Compound; Symmetry; Case; Theory; Result
orthorhombic NaLi2AsO4; Pmn2_1; P at the O position (P_O) (site 2 of 3), 1 in 16; DFT-HSE06; "calculated widest band gap in the vicinity of the Fermi level 1.865 eV; calculated HOMO-LUMO gap 1.723 eV; total magnetic moment per cell 1 μ_B; largest atomic spin magnetic moment 0.414 μ_B"
monoclinic TeSO4; Cc; neutral O monovacancy (V_O) (site 1 of 4), 24-atom cell; DFT-HSE06; "calculated widest band gap in the vicinity of the Fermi level 3.168 eV; calculated HOMO-LUMO gap 3.168 eV"